{"formula": "ferroelectric lithium niobate", "case": "substitutional Y on the Nb site (Y_Nb)", "xc": "r2SCAN with HSE06 band edges", "remark": "less sure for a partly filled d or f shell; the host's gap is unsure; the carriers probably lie mostly on the host's atoms", "transition level ε(4+/2+) measured from the VBM [eV]": 1.07, "transition level ε(4+/2+) measured down from the CBM [eV]": 3.96}
{"formula": "low-density amorphous InGaZnO4 (4.75 g/cm³)", "case": "In atom (neighbours O at 2.10, 2.12, 2.13, 2.14 and 2.30 Å; H at 2.18 Å; nearest metal Zn at 2.85 Å; 2.18 Å from the defect) at an O vacancy holding two H (charge +1; as H2; the missing O was bonded to 2 In, 1 Ga and 1 Zn; nearest metals Zn at 2.2 Å, Ga at 2.3 Å, In at 2.6 Å, In at 2.6 Å and Ga at 3.2 Å)", "xc": "DFT-r2SCAN", "remark": "a learned potential made the glass; this form is never the stable one in HSE06", "s-orbital spin population in the atom's PAW sphere [electrons]": 0.016, "α minus β p-electron population in the atom's PAW sphere [electrons]": 0.014, "d contribution to the atomic spin moment inside the PAW sphere [electrons]": 0.010}
{"formula": "reaction Ru(dmpd)* → Ru* + dmpd* on Ru(0001)", "case": "dmpd: 2,4-dimethylpentadienyl", "xc": "rev-vdW-DF2", "remark": "this method missed its lab check; the barrier may be too low, as DFT didn't follow the whole path", "activation energy (Ea) relative to the adsorbed reactant state [eV]": 0.73}
{"formula": "amorphous In-Zn-O with In:Zn = 2:1", "case": "In atom (bonded to 5 O and 1 H; to 6 O without the defect; 1.84 Å from the defect) at an O vacancy holding one H (charge +1; as H on metal; the missing O was bonded to 3 In and 1 Zn; nearest metals Zn at 2.2 Å, In at 2.2 Å, In at 2.3 Å, In at 2.3 Å and Zn at 3.4 Å)", "xc": "HSE06 on r2SCAN geometries", "remark": "such values missed their lab check, which had only other elements; a learned potential made the glass; the sign means little, as η is near 1", "¹¹⁵In quadrupolar coupling constant C_Q [MHz]": 177}
{"formula": "tin-doped Si3Ge (P-4m2) containing 7.5×10²⁰ cm⁻³ of substitutional Sn_Ge (6.25% of that sublattice)", "case": "alloy with chemical order, periodic uncharged dopants, r2SCAN-optimized lattice of the undoped material, site-symmetry group -42m", "xc": "DFT-r2SCAN", "remark": "not checked against measurements", "interatomic distance from Sn averaged over its first nearest neighbors (1NN) [Å]": 2.531, "shift of Sn away from its nominal lattice site [Å]": 0.00, "average first-shell distance around the replaced atom in the undoped lattice [Å]": 2.396}
{"formula": "Hf0.5Zr0.5O2, tetragonal, S.G. P42/nmc, cation sites 12.5% Gd and 12.5% Ta", "case": "0 GPa, Hf12Zr12Gd4Ta4O64 quasirandom supercell, single configuration", "xc": "DFT (LDA)", "remark": "not checked against measurements", "⟨ε∞⟩": 5.38}
{"formula": "the gas-phase dissociation MoOCl(OiPr)⁻ → MoOCl + OiPr⁻", "xc": "ωB97M-V//ωB97X-D3(BJ)", "remark": "not checked against measurements", "ΔE_diss(0 K) [eV]": 4.06}
{"formula": "amorphous phase of In-Ga-Zn-O with 5:1:3 cation stoichiometry", "case": "O atom (bonded to 2 In and 2 Zn; 2.88 Å from the defect) at an O vacancy (charge 0; the missing O was bonded to 3 In and 1 Zn; nearest metals In at 1.7 Å, In at 1.8 Å, In at 2.7 Å, Zn at 2.7 Å and In at 3.6 Å)", "xc": "LAK on r2SCAN geometries", "remark": "such values missed their lab check; a learned potential made the glass", "¹⁷O C_Q [MHz]": 2.55}
{"formula": "bare Mo(110)", "case": "ordered monolayer of the sulfonic acid C4H10O3S (R-SO3H → RSO3* + ½ H2, R = butyl), 4.77 molecules per nm², 1 per cell", "xc": "BEEF-vdW on rev-vdW-DF2 geometries", "remark": "this kind of calculation missed its lab check; such changes were mostly too negative", "ΔWF upon coating [eV]": -2.91}
{"formula": "ZrO2:(In,Ta) in the polar Pca2₁ phase, on 3.12% and 3.12% of cation sites respectively", "case": "fully relaxed (zero stress), one Zr30InTaO64 SQS realization, single ferroelectric domain, Voigt axes 1 ∥ long lattice vector and 3 ∥ P counted from fluorite", "xc": "DFT (LDA)", "remark": "not checked against measurements", "piezoelectric constant e33 [C m⁻²]": -1.77, "piezoelectric constant e31 [C m⁻²]": -1.35, "piezoelectric constant e32 [C m⁻²]": -1.70, "piezoelectric constant e15 [C m⁻²]": -0.19, "piezoelectric constant e24 [C m⁻²]": 0.77}
{"formula": "bare, unpassivated NiSi(010) (space group No. 62, Pnma setting, b shortest)", "case": "surface Ni atom (bonded to H and 4 Si, and to Al of the adsorbate; 0.1 Å above the adsorbate-free surface's top heavy atom) beside reacted AlHMe2 (split into CH4Al (on Ni and Si) and CH3 (on Si)), surface coverage 0.89 nm⁻²", "xc": "PBEsol ΔSCF on r2SCAN+rVV10 geometries", "remark": "its lab check passed, but had no case like this; the thin slab distorts; the surface is metastable, as it has a lower form; its calibration, in a metal, may not carry over; other products may be lower", "Ni 2p3/2 core-level binding energy (CLBE, Fermi-level reference, aligned to one measured peak) [eV]": 853.41}
{"formula": "gas-phase dissociative electron attachment e⁻ + InMe2(SiMe3) → InMe(SiMe3)⁻ + CH3", "xc": "r2SCAN-D4//ωB97X-D3(BJ)", "remark": "not checked against measurements", "minimum energy thermochemically required for the reaction at 0 K [eV]": 1.16}
{"formula": "gas-phase reaction LaCp2(vinyl) → LaCp2 + vinyl", "xc": "a collision-limit estimate on ωB97M(2)//PBE0-D3(BJ)", "remark": "not checked against measurements", "upper bound on log10(k∞/s⁻¹) at 200 °C": -18.3, "upper bound on log10(k∞/s⁻¹) at 300 °C": -11.9, "upper bound on log10(k∞/s⁻¹) at 400 °C": -7.5}
{"formula": "polar orthorhombic (Pca21) ZrO2 with In on 6.25% of the cation sites and compensating vacancies on 1.56% of the O sites", "case": "(001) thin film under -2% epitaxial strain, equal biaxial, one Zr30In2O63 SQS supercell, single-domain, Cartesian 1 along the longest lattice vector of the polar cell, 3 along +P with fluorite as the zero of polarization", "xc": "DFT (LDA)", "remark": "not checked against measurements; functionals disagree widely", "d33,f along the film normal [pm/V]": -2.23}
{"formula": "Au (gold)", "sg": "Fm-3m", "case": "Ir_Au at the (111) intrinsic stacking fault, vs. its position in the bulk host", "xc": "PBEsol on rescaled r2SCAN geometries (VASP)", "remark": "not checked against measurements", "relative energy of the site with local hexagonal stacking at a distance of 1.2 Å from the middle of the fault [eV]": 0.104, "E_site at d = 3.6 Å from the fault center (cubic layer) [eV]": 0.050, "E_site at d = 6.0 Å from the fault center (cubic layer) [eV]": 0.007}
{"formula": "Al substituting for Zr at the 180° domain wall on (010) in ferroelectric orthorhombic (Pca2_1) ZrO2", "case": "tetragonal mode preserved across the wall, polar layers in registry, charge state -1, defect at (0, 0, 0) in the nonpolar parent cell, one defect per 54 Å² of wall", "xc": "HSE06 on r2SCAN+rVV10 geometries", "remark": "not checked against measurements; uncorrected for its images' field, which can attract the wall", "magnitude of the defect energy difference between the two domains [eV]": 0.001}
{"formula": "amorphous SiO2 substrate (OH density 4.1/nm²) after the Ru(tmm)(CO)3 precursor chemisorbs on O-H* without ligand loss to give O-Ru(CO)3(tmm·H)*", "case": "reaction Ru(CO)3(tmm·H)* + H2 → Ru(CO)2(tmm·H)(H2)* + CO, 1.45 nm² supercell", "xc": "r2SCAN+rVV10", "remark": "not checked against measurements; a lower path may exist; one patch of a glass that a learned potential made; the ligand could probably leave far faster unaided; the slab has a lower form", "energy barrier with respect to the adsorbed state [eV]": 1.53, "TS energy relative to separated reactants [eV]": 1.43}
{"formula": "bare (100) face of TiN", "case": "reaction Ru(PhEt)(Et-chd) → Ru(PhEt)* + Et-chd* (Ru(PhEt)(Et-chd) = (1-ethyl-1,4-cyclohexadiene)(ethylbenzene)ruthenium) at a full inhibitor layer of butylphosphonic acid (bound by BuPO3H2 → PC4H10O3* + ½ H2; 5.6 per nm²), 1.78 nm² supercell, gas pressure 10 Pa", "xc": "transition-state theory on r2SCAN+rVV10", "remark": "not checked against measurements; a structure isn't fully relaxed; a surface atom is drawn up, over an unknown barrier; from a constrained structure, not a true saddle; its electronic state is in doubt; the final products' energy is unknown; with estimated vibrations", "log10 of the net rate per site in s⁻¹ at 150 °C, ignoring competing reactions": -125.0, "log10 of the net rate per site in s⁻¹ at 250 °C, ignoring competing reactions": -101.3, "log10 of the net rate per site in s⁻¹ at 350 °C, ignoring competing reactions": -85.3}
{"formula": "gas-phase reaction Co(acac)(cod) + H2 → CoH(cod) + Hacac", "case": "acac: acetylacetonato, cod: 1,5-cyclooctadiene", "xc": "r2SCAN-D4//PBE0-D3(BJ)", "remark": "not checked against measurements; the saddle lies below the separated products; a ground state's spin is unsure; oxidative addition wasn't searched", "one-step enthalpic barrier at 298 K, measured from the isolated reactants [kJ/mol]": 97.6}
{"formula": "gaseous AlMe2(NEtMe)", "case": "name: (ethylmethylamido)dimethylaluminium", "xc": "ωB97M-V without VV10//ωB97X-D3(BJ)", "dipole moment μ [D]": 0.26}
{"formula": "gaseous Ti(NMe2)2(OH)2⁺", "case": "doublet, cation of: bis(dimethylamido)dihydroxotitanium", "xc": "ωB97X-D3(BJ)", "zero point energy (ZPE) [eV]": 5.158}
{"formula": "hydroxylated α-Al2O3(0001), with 15.3 bridging OH per nm²", "case": "O atom (bonded to O of the surface; accepting 2 H bonds from O) of adsorbed atomic O, coverage 0.73 per nm²", "xc": "r2SCAN ΔSCF on r2SCAN+rVV10 geometries", "remark": "less sure, as electrons probably drifted into a level that the hole pulls down", "O 1s XPS peak position on a binding-energy scale zeroed at the adsorbate-free surface's vacuum level and calibrated with one measured line [eV]": 535.06, "EB(O 1s) − EB(substrate O 1s) [eV]": 0.82, "final-state term of ΔEB(O 1s) relative to the substrate peak [eV]": -0.03}
{"formula": "Au1 Hf2", "sg": "I4/mmm", "case": "relaxed using the r2SCAN functional", "xc": "DFT-PBEsol", "specific Sharvin conductance, (001) plane [×10¹⁵ S/m²]": 0.325, "specific Sharvin conductance, (100) plane [×10¹⁵ S/m²]": 0.381, "specific Sharvin conductance, (110) plane [×10¹⁵ S/m²]": 0.384, "specific Sharvin conductance, (101) plane [×10¹⁵ S/m²]": 0.374, "specific Sharvin conductance, (111) plane [×10¹⁵ S/m²]": 0.382}
{"formula": "atomic phosphorus (one atom) on a pristine freestanding monolayer h-BN nanosheet", "case": "transition-state structure for through-plane transport", "xc": "r2SCAN+rVV10", "remark": "bonds of the sheet break open; the guest pulls one of the sheet's atoms from its place", "guest–midplane distance [Å]": 0.65, "Bader charge on P [e]": 0.00, "magnetic moment in the PAW sphere of P [μB]": 0.26, "minimum P(guest)–N(sheet) distance [Å]": 1.63, "minimum P(guest)–B(sheet) distance [Å]": 1.76, "max. atomic displacement (sheet) [Å]": 1.51}
{"formula": "wurtzite GaN alloyed with Zn and Hf at 25% and 25% of the cation sites, respectively", "case": "0 GPa, Ga24Zn12Hf12N48 quasirandom supercell, single configuration", "xc": "r2SCAN+rVV10", "mean in-plane Born effective charge of N (plane normal to c) [e]": -2.76, "mean Born effective charge of nitrogen parallel to the c axis [e]": -2.97}
{"formula": "cyclic C(CHC)CCCHCH adsorbed on Al-terminated RuAl(100)", "xc": "rev-vdW-DF2", "Bader net charge Q_ads [e]": -3.55, "ΔΦ upon adsorption (1 adsorbate per 1.07 nm²) [eV]": 0.25, "highest-frequency harmonic mode of the adsorbate [cm⁻¹]": 3094}
{"formula": "Cu(100) (clean surface)", "case": "reaction SiMe3(NMe2) → C5H14NSi* + H* (by C-H scission; SiMe3(NMe2) = (dimethylamino)trimethylsilane), 1.01 nm² supercell", "xc": "rev-vdW-DF2//r2SCAN+rVV10", "remark": "r2SCAN+rVV10 missed its lab check on barriers", "energy barrier with respect to the adsorbed state [eV]": 1.23, "TS energy relative to separated reactants [eV]": 0.46}
{"formula": "zinc blende GaN with Sc on 45.8% of the cation sites", "case": "stress-free, one quasi-random Ga26Sc22N48 cell", "xc": "r2SCAN+rVV10", "unit-cell volume per cation site [Å^3]": 25.32}
{"formula": "amorphous phase of In-Ga-Zn-O with 1:2:1 cation stoichiometry", "case": "O atom (neighbours Ga at 1.84 Å (which has 3 O), Zn at 1.96 Å (4 O), In at 2.23 Å (6 O); 3.27 Å from the defect) at an O vacancy (charge +1; the missing O was bonded to 2 In and 1 Ga; nearest metals Ga at 1.9 Å, In at 2.2 Å, In at 2.3 Å, Zn at 2.9 Å and In at 3.7 Å)", "xc": "DFT-r2SCAN", "remark": "not checked against measurements; a learned potential made the glass; this form is never the stable one in HSE06", "oxygen-17 isotropic hyperfine coupling (HFC) [MHz]": -33.6, "¹⁷O hyperfine tensor eigenvalue closest to zero [MHz]": -25.1, "intermediate-magnitude principal component of the oxygen-17 hyperfine interaction [MHz]": -25.4, "largest-magnitude ¹⁷O A-tensor principal component [MHz]": -50.3}
{"formula": "C40 tantalum disilicide", "sg": "P6222", "measured": "a = 4.782, c = 6.569 Å (CrSi2 type, hexagonal)", "xc": "DFT-PBEsol", "cell parameter a [Å]": 4.7594, "lattice constant c [Å]": 6.5553}
{"formula": "isolated neutral Cd–In atom pair", "case": "lowest electronic state found, head-on collision, vs. center-of-mass energy", "xc": "scalar-relativistic LDA", "remark": "not checked against measurements", "distance of closest approach at 1 eV [Å]": 2.178, "distance of closest approach at 3 eV [Å]": 2.008, "distance of closest approach at 10 eV [Å]": 1.759, "distance of closest approach at 30 eV [Å]": 1.509, "distance of closest approach at 100 eV [Å]": 1.230, "distance of closest approach at 300 eV [Å]": 0.972}
{"formula": "Ir(acac)3 on Ir(111)", "case": "acac: acetylacetonate", "xc": "detailed balance with unit sticking on r2SCAN+rVV10//rev-vdW-DF2", "remark": "the same calculation in rev-vdW-DF2 missed its lab check on binding energies", "lg(k_des/s⁻¹) at T = 200 °C": -10.1, "lg(k_des/s⁻¹) at T = 300 °C": -4.4, "lg(k_des/s⁻¹) at T = 400 °C": -0.4}